Q: What does r2SCAN meta-GGA give for LiPd2Sn (Fm-3m)?
A: The formation energy is -0.64 eV per atom.

Task: estimate the r2SCAN meta-GGA result for MnP-type rhodium monoarsenide (001).
Answer: surface energy 0.87 J/m²

Task: estimate the r²SCAN+rVV10 result for Ba2SiTe4 (P21/m).
Answer: density 5.20 g/cm³, energy above competing phases 3 meV/atom and cohesive energy 4.04 eV/atom
In experiments on it, the density is 5.2 g/cm³ (monoclinic, calculated from lattice parameters, X-ray).

Task: estimate the r2SCAN meta-GGA result for Cs4PbMg3I12 (10-11) (R-3m) (remark: perhaps lowered by a distortion).
Answer: surface energy 0.12 J/m²

Q: What does r2SCAN meta-GGA give for W2ReRh3 (P2/m)?
A: The mean energy of a set of vacancies is 2.88 eV.

Task: estimate the r2SCAN meta-GGA result for WReCo2P2 (Pmn21).
Answer: formation energy -0.33 eV per atom

Task: estimate the the study of a defect (r²SCAN, against HSE06's band edges, with one trapped carrier's self-interaction removed) result for the point defect N_O in Ba2Sr2CdSc2HfO8Te2 (I-4m2).
Answer: defect's formation energy in mid-gap, under the growth that favours it 1.98 eV

Task: estimate the r²SCAN+rVV10 result for Y4PI5 (C2/m).
Answer: formation energy -1.55 eV per atom

Task: estimate the r2SCAN meta-GGA result for Ta3Co4Si4 (Immm).
Answer: shear modulus 144 GPa and Young's modulus 360 GPa

Task: estimate the r²SCAN+U result for BeV2O6 (C2/c).
Answer: capacity on filling it with Li 125 mAh/g

Task: estimate the r²SCAN+rVV10 result for CsSbO3 (R-3).
Answer: bulk modulus 48 GPa

Q: What does r2SCAN meta-GGA give for ordered Hf0.875Ti0.125O2 (P-1)?
A: The depth of the self-trapped hole's level is 1.25 eV and the hole self-trapping energy is 0.36 eV.

Task: estimate the r2SCAN meta-GGA result for ZnTi(BO3)2 (R-3).
Answer: density 4.21 g/cm³, energy above competing phases 40 meV/atom and cohesive energy 6.16 eV/atom

Q: What does DFT (PBEsol) give for Mo3Ir (211) (Pm-3n)?
A: The work function is 4.58 eV.

Task: estimate the r²SCAN+U result for Cu2ZrO4 (112) (I41/a) (remark: may be polar).
Answer: surface energy 1.63 J/m²

Task: estimate the r²SCAN+rVV10 result for BaCu2O2 (I41/amd).
Answer: bulk modulus 80 GPa